MoSi₂ (space group I4/mmm), (001) cleavage through a layer of substitutional Se on Si sites, C11b structure, 2.44 Se per nm² or 1 per 4 primitive cells of the plane, neutral cell, cut between atomic planes 1.33 Å apart, with Si outermost on both sides, with Se in the crystal before cleaving / DFT (r2SCAN) / partial charge on selenium from Bader analysis -0.64 e / d_min(Se-Mo) 2.617 Å / elongation along the sheet normal 0.05 Å